First-principles data

Measurements on Si (Ia-3) find a density of 2.559 g/cm³ (Si-III (gamma), cubic, metastable, after pressure release). Measurements on Si (Fd-3m) find a cohesive energy of 450 kJ/mol (heat of vaporisation). We ran r²SCAN on Si-III and found that its density is 2.54 g/cm³, its energy above competing phases is 186 meV/atom, its cohesive energy is 4.48 eV/atom and its states at Fermi level is 0.04 per eV per atom. When RaMgAcTaO6 (No. 166) is calculated with r²SCAN, the density is 9.19 g/cm³, the energy above competing phases is 20 meV/atom and the cohesive energy is 6.51 eV/atom. When Li3FePdO5 (P21/m) is calculated with r2SCAN+U, the density is 4.76 g/cm³ and the energy above competing phases is 52 meV/atom. We ran r²SCAN on GdMgNi4 (F-43m) and found that its density is 8.19 g/cm³, its energy above competing phases is -44 meV/atom, its cohesive energy is 4.37 eV/atom and its states at Fermi level is 0.51 per eV per atom. We ran r²SCAN on YbLuGa4 (Pmma) and found that its density is 8.91 g/cm³, its energy above competing phases is 25 meV/atom, its cohesive energy is 3.58 eV/atom and its states at Fermi level is 0.54 per eV per atom. When IrTeI (No. 216) is calculated with rev-vdW-DF2, the density is 8.31 g/cm³ and the energy above competing phases is 53 meV/atom. We ran r²SCAN on Na4CuCoS4 (I222) and found that its density is 2.87 g/cm³, its energy above competing phases is 27 meV/atom and its cohesive energy is 3.41 eV/atom. We ran r²SCAN on NdCuOTe (No. 129) and found that its density is 7.35 g/cm³ and its energy above competing phases is 22 meV/atom. We ran r²SCAN on CsNa2H3 (No. 139) and found that its density is 2.58 g/cm³ and its cohesive energy is 1.91 eV/atom. When KAgCl2 (No. 164) is calculated with r2SCAN+rVV10, the density is 3.63 g/cm³ and the cohesive energy is 3.11 eV/atom. We ran r²SCAN on Na4CuP2 (No. 166) and found that its density is 2.16 g/cm³, its energy above competing phases is 93 meV/atom, its cohesive energy is 2.52 eV/atom and its states at Fermi level is 0.40 per eV per atom. We ran r²SCAN on TaRhSn (P63mc) and found that its density is 12.14 g/cm³, its energy above competing phases is 224 meV/atom, its cohesive energy is 5.85 eV/atom and its states at Fermi level is 0.21 per eV per atom. When Rb2MnCl4 (I4/mmm) is measured, the density is 2.96 g/cm³ (K2NiF4 type, pycnometry). We ran r2SCAN+U on Rb2MnCl4 (No. 139) and found that its density is 2.93 g/cm³ and its energy above competing phases is -6 meV/atom. We ran r²SCAN on ZnPt3O4 (No. 65) (no spin) and found that its density is 11.74 g/cm³, its cohesive energy is 4.43 eV/atom and its states at Fermi level is 0.11 per eV per atom. When RuO2F (No. 15) is calculated with r²SCAN, the density is 5.41 g/cm³, the energy above competing phases is 79 meV/atom and the cohesive energy is 4.45 eV/atom. We ran r²SCAN on Pb2PtO6 (No. 31) and found that its density is 9.41 g/cm³, its energy above competing phases is 82 meV/atom and its cohesive energy is 3.92 eV/atom. We ran r2SCAN+D4 on (PBrCl2)(PCl5) (P1) and found that its density is 2.11 g/cm³ and its energy above competing phases is 48 meV/atom. When Li3B5O9 (No. 5) is calculated with r²SCAN, the density is 1.84 g/cm³ and the cohesive energy is 6.09 eV/atom. When HgTi2N2Cl4 (No. 15) is calculated with r2SCAN+rVV10, the density is 4.19 g/cm³, the energy above competing phases is 40 meV/atom and the cohesive energy is 4.34 eV/atom. We ran r2SCAN+D4 on BOF (Pbca) and found that its density is 2.75 g/cm³ and its energy above competing phases is -15 meV/atom. We ran r²SCAN on LuAu2Zn (R-3m) and found that its density is 13.98 g/cm³, its energy above competing phases is 53 meV/atom, its cohesive energy is 3.81 eV/atom and its states at Fermi level is 0.39 per eV per atom. When NaAcTc2O6 (No. 155) is calculated with r2SCAN+rVV10, the density is 7.39 g/cm³, the energy above competing phases is -24 meV/atom and the cohesive energy is 5.88 eV/atom. We ran r²SCAN on Lu(OH)3 (No. 9) and found that its density is 5.66 g/cm³, its energy above competing phases is 19 meV/atom and its cohesive energy is 4.89 eV/atom. When LiTiP2Se6 (R3) is calculated with r2SCAN+rVV10, the density is 4.24 g/cm³ and the cohesive energy is 3.67 eV/atom. We ran r²SCAN on Co2Mn2O3S (C2) and found that its density is 4.74 g/cm³, its energy above competing phases is 124 meV/atom and its cohesive energy is 4.74 eV/atom. When Rb2PtAs2 (No. 63) is calculated with r²SCAN, the density is 5.18 g/cm³, the energy above competing phases is -13 meV/atom and the cohesive energy is 3.20 eV/atom. When Ba2SmBiO6 (No. 14) is calculated with GGA-PBE, the density is 7.22 g/cm³ and the energy above competing phases is -69 meV/atom. We ran r²SCAN on Sr3MgSiP4 (No. 5) and found that its density is 3.20 g/cm³, its energy above competing phases is 50 meV/atom and its cohesive energy is 3.89 eV/atom. When FeRu2Be3 (No. 194) is calculated with r²SCAN, the density is 7.77 g/cm³, the cohesive energy is 4.95 eV/atom and the states at Fermi level is 0.83 per eV per atom. In experiments on Ca2Fe2O5 (Pnma), the density is 4.01 g/cm³. When Ca2Fe2O5 (Ima2) is calculated with r2SCAN+rVV10, the density is 4.11 g/cm³, the energy above competing phases is -29 meV/atom and the cohesive energy is 5.64 eV/atom. We ran r2SCAN+rVV10 on LaScS4 (No. 4) and found that its density is 4.18 g/cm³, its energy above competing phases is 101 meV/atom and its cohesive energy is 5.37 eV/atom. When TiCl3 (hexagonal) is measured, the density is 2.64 g/cm³ (298 K). We ran r2SCAN+U on TiCl3 (No. 2) and found that its density is 2.44 g/cm³ and its energy above competing phases is 115 meV/atom.